According to r2SCAN+rVV10, monoclinic ordered CaBr1.5Cl0.5 (C2/m) has an effective mass of electrons in the layer plane of 0.76 m0, an electron density-of-states effective mass of 1.7 m0, an effective density of states in the conduction band at 300 K of 5.5e+19 per cm³, an energy separation between the two lowest conduction bands of 0.24 eV, an effective mass (holes) of 1.7 m0 and an in-plane hole effective mass of 2.8 m0.
According to r2SCAN+rVV10, monoclinic In2ZrSe3 (P21/m) has an effective mass of electrons in the layer plane of 0.57 m0, an electron density-of-states effective mass of 2.5 m0, an effective density of states in the conduction band at 300 K of 1e+20 per cm³, an energy separation between the two lowest conduction bands of 0.00 eV, an effective mass (holes) of 0.37 m0 and an in-plane hole effective mass of 0.29 m0.
At the r2SCAN+rVV10 level, LiGeVTe3 (P21/m) shows an effective mass of electrons in the layer plane of 7.7 m0, an electron density-of-states effective mass of 9.4 m0, an effective density of states in the conduction band at 300 K of 7.2e+20 per cm³, a spacing of the two lowest conduction bands in the spin channel of the CBM of 0.00 eV, an effective mass (holes) of 1.6 m0 and an in-plane hole effective mass of 1.4 m0.
At the r2SCAN+rVV10 level, C4H10DyN3O12 (P-1) shows an effective mass of electrons in the layer plane of 40 m0, an electron density-of-states effective mass of 15 m0, an effective density of states in the conduction band at 300 K of 1.4e+21 per cm³, an energy separation between the two lowest conduction bands of 0.01 eV, a hole DOS effective mass of 25 m0 and a valence-band effective DOS at 300 K of 3.1e+21 per cm³.
At the r2SCAN+rVV10 level, monoclinic LiPaI4 (C2/m) shows an effective mass of electrons in the layer plane of 1.0 m0, an electron density-of-states effective mass of 2.0 m0, an effective density of states in the conduction band at 300 K of 7.1e+19 per cm³, a spacing of the two lowest conduction bands in the spin channel of the CBM of 0.12 eV, an energy separation to the opposite-spin conduction band minimum of 0.22 eV and an effective mass (holes) of 4.3 m0.
According to r2SCAN+rVV10, monoclinic Hg3TaSe2F6 (C2/m) has an effective mass of electrons in the layer plane of 1.3 m0, an electron density-of-states effective mass of 2.4 m0, an effective density of states in the conduction band at 300 K of 9.4e+19 per cm³, a spacing of the two lowest conduction bands in the spin channel of the CBM of 0.73 eV, an effective mass (holes) of 1.9 m0 and an in-plane hole effective mass of 1.5 m0.
According to r2SCAN+rVV10, triclinic Zn3Si4O10(OH)2 (P-1) has an effective mass of electrons in the layer plane of 0.43 m0, an electron density-of-states effective mass of 0.45 m0, an effective density of states in the conduction band at 300 K of 7.6e+18 per cm³, an energy separation between the two lowest conduction bands of 1.87 eV, an effective mass (holes) of 5.0 m0 and an in-plane hole effective mass of 3.4 m0.
According to r2SCAN+rVV10, orthorhombic IrSBr (Pmmn) has an effective mass of electrons in the layer plane of 0.14 m0, an electron density-of-states effective mass of 2.2 m0, an effective density of states in the conduction band at 300 K of 8.2e+19 per cm³, an energy separation between the two lowest conduction bands of 0.00 eV, an effective mass (holes) of 0.19 m0 and an in-plane hole effective mass of 0.14 m0.
At the r2SCAN+rVV10 level, monoclinic BiH4Cl (P21/m) shows an effective mass of electrons in the layer plane of 0.12 m0, an electron density-of-states effective mass of 0.78 m0, an effective density of states in the conduction band at 300 K of 1.7e+19 per cm³, an energy separation between the two lowest conduction bands of 1.31 eV, an effective mass (holes) of 0.41 m0 and an in-plane hole effective mass of 0.27 m0.
According to r2SCAN+rVV10, monoclinic C5H9LiO2 (P21/c) has an effective mass of electrons in the layer plane of 2.9 m0, an electron density-of-states effective mass of 4.1 m0, an effective density of states in the conduction band at 300 K of 2.1e+20 per cm³, an energy separation between the two lowest conduction bands of 0.07 eV, an effective mass (holes) of 33 m0 and an in-plane hole effective mass of 22 m0.
At the r2SCAN+U+rVV10 level, monoclinic FePdBr5 (C2/c) shows an effective mass of electrons in the layer plane of 0.74 m0, an electron density-of-states effective mass of 2.5 m0, an effective density of states in the conduction band at 300 K of 9.7e+19 per cm³, a spacing of the two lowest conduction bands in the spin channel of the CBM of 0.03 eV, an effective mass (holes) of 2.3 m0 and an in-plane hole effective mass of 3.7 m0.
At the r2SCAN+U+rVV10 level, monoclinic ZnMoF6 (C2/m) shows an effective mass of electrons in the layer plane of 28 m0, an electron density-of-states effective mass of 32 m0, an effective density of states in the conduction band at 300 K of 4.5e+21 per cm³, a spacing of the two lowest conduction bands in the spin channel of the CBM of 1.14 eV, an effective mass (holes) of 8.7 m0 and an in-plane hole effective mass of 5.8 m0.
At the r2SCAN+rVV10 level, C14H18MgO6 (P21/c) shows an effective mass of electrons in the layer plane of 5.6 m0, an electron density-of-states effective mass of 9.7 m0, an effective density of states in the conduction band at 300 K of 7.5e+20 per cm³, an energy separation between the two lowest conduction bands of 0.00 eV, an effective mass (holes) of 4.3 m0 and an in-plane hole effective mass of 2.9 m0.
At the r2SCAN+rVV10 level, monoclinic USbS4 (C2/m) shows an effective mass of electrons in the layer plane of 7.2 m0, an electron density-of-states effective mass of 10 m0, an effective density of states in the conduction band at 300 K of 8.3e+20 per cm³, a spacing of the two lowest conduction bands in the spin channel of the CBM of 0.08 eV, an effective mass (holes) of 0.85 m0 and an in-plane hole effective mass of 0.67 m0.
According to r2SCAN+rVV10, monoclinic Sn5O6 (P21/c) has an effective mass of electrons in the layer plane of 0.48 m0, an electron density-of-states effective mass of 1.2 m0, an effective density of states in the conduction band at 300 K of 3.2e+19 per cm³, an energy separation between the two lowest conduction bands of 0.06 eV, an effective mass (holes) of 0.81 m0 and an in-plane hole effective mass of 1.1 m0.
According to r2SCAN+rVV10, triclinic C14H18CuMo4N10O13 (P-1) has an effective mass of electrons in the layer plane of 8.2 m0, an electron density-of-states effective mass of 6.2 m0, an effective density of states in the conduction band at 300 K of 3.9e+20 per cm³, a spacing of the two lowest conduction bands in the spin channel of the CBM of 0.53 eV, an energy separation to the opposite-spin conduction band minimum of 0.61 eV and an effective mass (holes) of 31 m0.
According to r2SCAN+rVV10, triclinic AuIrF6 (P-1) has an effective mass of electrons in the layer plane of 4.7 m0, an electron density-of-states effective mass of 7.9 m0, an effective density of states in the conduction band at 300 K of 5.6e+20 per cm³, a spacing of the two lowest conduction bands in the spin channel of the CBM of 0.00 eV, an energy separation to the opposite-spin conduction band minimum of 1.90 eV and an effective mass (holes) of 3.5 m0.
According to r2SCAN+rVV10, orthorhombic CdC10N2H8I2 (Cmmm) has an effective mass of electrons in the layer plane of 3.8 m0, an electron density-of-states effective mass of 4.4 m0, an effective density of states in the conduction band at 300 K of 2.3e+20 per cm³, an energy separation between the two lowest conduction bands of 1.07 eV, an effective mass (holes) of 0.87 m0 and an in-plane hole effective mass of 0.59 m0.
At the r2SCAN+rVV10 level, monoclinic VTe3 (P21/c) shows an effective mass of electrons in the layer plane of 3.2 m0, an electron density-of-states effective mass of 6.7 m0, an effective density of states in the conduction band at 300 K of 4.3e+20 per cm³, a spacing of the two lowest conduction bands in the spin channel of the CBM of 0.00 eV, an effective mass (holes) of 7.6 m0 and an in-plane hole effective mass of 6.1 m0.
At the r2SCAN+rVV10 level, orthorhombic (O2)ZrF5 (Cmmm) shows an effective mass of electrons in the layer plane of 2.5 m0, an electron density-of-states effective mass of 3.1 m0, an effective density of states in the conduction band at 300 K of 1.4e+20 per cm³, a spacing of the two lowest conduction bands in the spin channel of the CBM of 0.50 eV, an energy separation to the opposite-spin conduction band minimum of 1.13 eV and an effective mass (holes) of 2.3 m0.
At the r2SCAN+U+rVV10 level, triclinic Co5CrO12 (P-1) shows an effective mass of electrons in the layer plane of 12 m0, an electron density-of-states effective mass of 18 m0, an effective density of states in the conduction band at 300 K of 1.8e+21 per cm³, a spacing of the two lowest conduction bands in the spin channel of the CBM of 0.24 eV, an effective mass (holes) of 3.6 m0 and an in-plane hole effective mass of 2.4 m0.
At the r2SCAN+rVV10 level, LiTc2Br8 (P1) shows an effective mass of electrons in the layer plane of 5.5 m0, an electron density-of-states effective mass of 4.3 m0, an effective density of states in the conduction band at 300 K of 2.2e+20 per cm³, a spacing of the two lowest conduction bands in the spin channel of the CBM of 0.10 eV, an effective mass (holes) of 15 m0 and an in-plane hole effective mass of 11 m0.
At the r2SCAN+rVV10 level, C2H4N3O4PZn (Pca21) shows an effective mass of electrons in the layer plane of 2.7 m0, an electron density-of-states effective mass of 1.8 m0, an effective density of states in the conduction band at 300 K of 6.2e+19 per cm³, an energy separation between the two lowest conduction bands of 0.00 eV, an effective mass (holes) of 7.4 m0 and an in-plane hole effective mass of 7.2 m0.
At the r2SCAN+U+rVV10 level, ZnMn5Cl12 (C2/m) shows an effective mass of electrons in the layer plane of 1.1 m0, an electron density-of-states effective mass of 2.5 m0, an effective density of states in the conduction band at 300 K of 9.9e+19 per cm³, a spacing of the two lowest conduction bands in the spin channel of the CBM of 0.33 eV, an energy separation to the opposite-spin conduction band minimum of 0.07 eV and an effective mass (holes) of 2.8 m0.